{"compound": "InGaZnO4 quenched into the amorphous state at 270 K ps⁻¹", "system": "O atom (bonded to 2 In, 1 Ga and 1 Zn; 3.20 Å from the defect) at interstitial H (charge -1; as a hydroxyl; nearest metals Zn at 2.6 Å, Zn at 2.7 Å, Zn at 2.8 Å, In at 2.9 Å and In at 3.3 Å)", "method": "HSE06 on r2SCAN geometries", "remark": "such values missed their lab check; a learned potential made the glass; metals trap two of the electrons, and in HSE06 such forms are almost never as stable as charge +1; includes a lasting rearrangement of the glass; the sign means little, as η is near 1", "C_Q (e²qQ/h) of ¹⁷O [MHz]": 1.12}
{"compound": "an isolated pair of neutral Ir and Bi atoms", "system": "lowest electronic state found, relative to the separate atoms", "method": "scalar-relativistic MP2", "remark": "not checked against measurements; lacks spin-orbit coupling, which matters here", "pair interaction energy at an interatomic distance of 1.2 Å [eV]": 160.9, "pair interaction energy at an interatomic distance of 1.3 Å [eV]": 104.3, "pair interaction energy at an interatomic distance of 1.4 Å [eV]": 66.93, "pair interaction energy at an interatomic distance of 1.5 Å [eV]": 41.35, "pair interaction energy at an interatomic distance of 1.6 Å [eV]": 24.44}
{"compound": "a-InZnO (In:Zn = 2:1)", "system": "O atom (bonded to 1 In and 3 Zn at 2.00 to 2.20 Å), pristine, quenched model 2", "method": "r2SCAN with semicore states", "remark": "such values missed their lab check; a learned potential made the glass", "C_Q (e²qQ/h) of ¹⁷O [MHz]": -2.83}
{"compound": "gaseous SbO2Br⁺", "system": "doublet, cation of: bromodioxoantimony", "method": "ωB97X-D3(BJ)", "vibrational zero-point energy [eV]": 0.145}
{"compound": "*MoO2 → *MoO + *O over Mo(321)", "method": "RPBE//rev-vdW-DF2", "remark": "this method puts whole depositions too far uphill", "energy change of the surface reaction, each species adsorbed on its own [eV]": 0.03}
{"compound": "a-HfO2 functionalized with OH at 6.7 groups/nm²", "system": "C atom (bonded to 3 H and C; one of 3 alike) of intact adsorbed AlEt3, surface coverage 0.84 nm⁻²", "method": "PBEsol ΔSCF on r2SCAN+rVV10 geometries", "remark": "not checked against measurements; one small patch, and a learned potential made the glass", "C 1s binding energy shift relative to C bonded to 3 H and C in gas-phase AlEt3 [eV]": -1.65}
{"compound": "surface reaction C5H5* + O* → cyclo[CCHCHCHCH]* + OH* over Ru(10-15)", "method": "harmonic transition-state theory on rev-vdW-DF2", "remark": "this method missed its lab check on barriers", "log10 of the forward rate constant in site⁻¹ s⁻¹ at 200 °C and unit coverages": -0.9, "log10 of the forward rate constant in site⁻¹ s⁻¹ at 300 °C and unit coverages": 1.5, "log10 of the forward rate constant in site⁻¹ s⁻¹ at 400 °C and unit coverages": 3.3, "log10 of the reverse rate constant in s⁻¹ at 300 °C, per site at unit coverages": 1.6}
{"compound": "a-GaZnO (Ga:Zn = 2:1)", "system": "O atom (neighbours Ga at 1.83 Å (which has 3 O), Ga at 1.89 Å (4 O), Zn at 2.13 Å (4 O); 3.15 Å from the defect) at an O vacancy holding one H (charge 0; as H on metal; the missing O was bonded to 3 Ga; nearest metals Ga at 1.7 Å, Ga at 1.9 Å, Ga at 2.2 Å, Zn at 3.1 Å and Ga at 3.1 Å)", "method": "HSE06 on r2SCAN geometries", "remark": "a learned potential made the glass; this form is never the stable one in HSE06", "site-projected s spin magnetisation (PAW sphere) [electrons]": 0.005, "p-electron spin moment of the atom within its PAW sphere [electrons]": 0.041}
{"compound": "indium(III) arsenide (InAs)", "space_group": "F-43m", "system": "Al_In at the (111) intrinsic stacking fault, in the q = 0 charge state", "method": "r2SCAN (VASP)", "remark": "not checked against measurements; no larger than its uncertainty", "change in the fault energy per 1% of sites (of the In sites, estimated for a dilute random solution) [mJ/m²]": -0.1}
{"compound": "the reaction C2H6* → 2 CH3* on Si-terminated C54-TiSi2(111)", "method": "rev-vdW-DF2", "transition-state C–C bond length for the bond being broken [Å]": 2.33, "modulus of the imaginary harmonic frequency of the transition structure on a rigid slab [cm^-1]": 714, "net atomic Bader charges summed over the adsorbate in the transition state [e]": -0.29, "zero-point vibrational energy correction to the forward reaction barrier [eV]": -0.16}
{"compound": "3C-silicon carbide", "space_group": "F-43m", "system": "I at the C position, in the q = +3 charge state", "method": "HSE06", "remark": "from a small supercell, whose images affect the defect strongly", "on-site IFC of I (isotropic) [eV/Å²]": 20.8}
{"compound": "alpha-quartz silicon dioxide", "system": "vacant Si site, net magnetization 1 μB (q = -1), 0 μB (q = -2), metastable geometry for q = -2", "method": "HSE06", "remark": "one charge is never the lowest (negative U); such values missed their lab check", "energy released on relaxing charge state -1 from the equilibrium geometry of charge state -2 to its own [eV]": 1.28, "energy released on relaxing charge state -2 from the equilibrium geometry of charge state -1 to its own [eV]": 1.51}